Calculated properties

tetragonal Ga2CuNiIr4 in P4/mmm, neutral copper vacancy (V_Cu), 32 atoms/cell / PBEsol+DMFT / largest paramagnetic-state d-shell local moment at long times: 0.345 μ_B / max. instantaneous d moment: 1.081 μ_B
L21 AlCo2Ta, arsenic substitutional on cobalt (As_Co), 1 of 16 replaced / PBEsol+DMFT / largest paramagnetic-state d-shell local moment at long times: 0.586 μ_B / max. instantaneous d moment: 1.474 μ_B